Simulation summary

We ran GGA-PBEsol on Al3GaP4S12Se4 [P1] and found that its hole effective mass (harmonic mean over directions) is 0.780 m_0 and its mixing energy relative to AlPS3Se and GaPS3Se in the P1 structure is -0.015 meV atom⁻¹. We ran HSE on the (100) HgCd2Te3 surface [No. 44] (9.2 Å film) and found that its computed energy gap is 1.83 eV. When Zr3C2 [No. 71] is calculated with PET-OMat-S (machine-learned potential), the G_Hill is 108.5 GPa, the Young's modulus E in the Hill approximation is 263.4 GPa, the Poisson's ratio from the Hill-averaged bulk and shear moduli is 0.214, the longitudinal sound velocity v_l (polycrystalline) is 6.883 km s⁻¹, the aggregate shear-wave velocity V_S is 4.151 km s⁻¹ and the θ_D from elastic constants is 545.6 K. We ran OFR2 on In4SSeTe4 [No. 8] and found that its N(E) within ~0.4 eV of E_F is 0.234 states/eV per atom. We ran r²SCAN+D3(BJ)+SOC on a neutral As-on-P antisite defect in Pd2La2PAsO2 [No. 99] (32-atom cell, from the pure elements) and found that its formation energy is 0.13 eV. When Y substituting for Ba in Ba2LaRuO6 [P-1] (1 in 6) is calculated with MACE-MPA-0+D3(BJ) (machine-learned potential) (remark: not the ground state), the energy of substitution is -0.91 eV. We ran optB88-vdW on Cd substituting for Ge in diamond-cubic Ge [Fd-3m] (1 in 32) and found that its computed HOMO-LUMO gap is 0.000 eV. When CoUBa2O6 [No. 225] is calculated with GGA-PBEsol (remark: doubtful), the N(E) within ~0.4 eV of E_F is 0.498 states/eV per atom and the spin polarization near E_F is -63.00 %. We ran HISS on the (100) AlHf2Si2 surface [No. 71] (5.7 Å film) and found that its workfunction is 4.43 eV. When S substituting for P (site 1 of 2) in Sc4P3Te [P63/mmc] (1 in 18) is calculated with r²SCAN+SOC (remark: doubtful: it includes the strain energy of another functional's geometry), the energy of substitution is -1.11 eV. We ran r²SCAN on SnAg [No. 87] and found that its cell volume per atom is 22.5 Å3/atom. We ran PBEsol+DMFT on the (100) PdMnSrAs2 surface [No. 119] (4.2 Å film) and found that its largest screened d-shell local moment in the paramagnetic phase is 3.432 Bohr magnetons and its largest instantaneous d-shell moment m_inst is 3.599 Bohr magnetons. We ran r²SCAN+D3(BJ) on SnGaTe [No. 12] and found that its bulk modulus is 27 GPa. We ran HSE on CdSb2 [No. 98] and found that its computed widest band gap in the vicinity of the Fermi level is 0.393 eV and its computed HOMO-LUMO gap is 0.393 eV. We ran HSE on the (100) surface of RbKSb2S4 [C2] (11.4 Å film) and found that its computed energy gap is 2.44 eV. When Sn2PdMg2 [No. 141] is calculated with PET-OMAD-S (machine-learned potential), the G_Hill is 20.41 GPa, the Young's modulus E in the Hill approximation is 55.23 GPa, the second-order elastic constant C11 is 103.3 GPa, the second-order elastic constant C12 is 39.49 GPa, the second-order elastic constant C13 is 53.36 GPa and the second-order elastic constant C33 is 69.44 GPa. When a neutral vacancy on the Zr sublattice in NiZr3Hf3Sb2 [No. 157] (27-atom cell) is calculated with SOGGA, the N(E) within ~0.4 eV of E_F is 0.867 states/eV per atom. We ran r²SCAN on a neutral Ca-on-Sr antisite defect in Mg4Ca3Sr [No. 123] (32-atom cell) and found that its N(E) within ~0.4 eV of E_F is 0.795 states/eV per atom. When Al substituting for Pt in MgPt2Zn2Ga2 [R-3m] (1 in 8) is calculated with r²SCAN, the energy of substitution is 2.13 eV. When the (11-20) sodium diselenide surface [No. 194] (4.7 Å film) is calculated with GGA-PBEsol, the computed minimum direct energy gap is 1.151 eV. We ran r²SCAN on ZnPdBaSb2 [No. 129] and found that its N(E) within ~0.2 eV of E_F is 0.299 states/eV per atom. We ran TASK on Br substituting for Te (site 4 of 4) in In5Ga3Te4Se4 [Pm] (1 in 8) (remark: doubtful: the moment doesn't fit the electron count, so bands are partly filled on this k-mesh) and found that its total magnetization of the cell is 0.778 Bohr magnetons and its largest single-site spin moment (m_max) is 0.121 Bohr magnetons. When a neutral Ga vacancy (next to 3 P and 1 S) in In2Ga3P3S3 [Pm] (33-atom cell, from the pure elements) is calculated with HSE (remark: doubtful: it includes the strain energy of another functional's geometry), the formation energy is 4.55 eV. We ran HISS on the (110) PdTa surface [No. 123] (7.9 Å film) and found that its workfunction is 4.20 eV. We ran optPBE-vdW on the (100) Hg3STe2 surface [No. 44] (4.5 Å film) and found that its γ_surf is 0.19 J m⁻². We ran MS-B86bl on HfPd8Al2 [Immm] and found that its N(E) within ~0.4 eV of E_F is 0.356 states/eV per atom. When ruthenium dioxide [No. 136] is calculated with PBEsol+DMFT, the largest screened d-shell local moment in the paramagnetic phase is 0.686 Bohr magnetons and the largest instantaneous d-shell moment m_inst is 1.671 Bohr magnetons. We ran GGA-PBEsol on the (101) ThCr2Si2-type Co2LaP2 surface [No. 139] (7.1 Å film) and found that its total magnetic moment per atom is 0.00 Bohr magnetons per atom. When a neutral vacancy on the As sublattice (site 1 of 2) in In3PAs2 [No. 186] (36-atom cell) is calculated with r²SCAN, the average outward breathing displacement of the defect's nearest neighbours is -0.327 angstrom and the max. displacement of host atoms is 0.348 angstrom. When CrZrHf2N4 [No. 47] is calculated with r²SCAN+SOC, the total magnetic moment per atom is 0.36 Bohr magnetons per atom. When SnBe2SiSbAs3 [No. 1] is calculated with GGA-PBEsol, the formation energy per atom is -0.09 eV per atom. We ran GGA-PBEsol on AgAuZr4 [No. 123] (remark: without LO-TO splitting) and found that its top zone-centre optical mode is 209 cm^-1.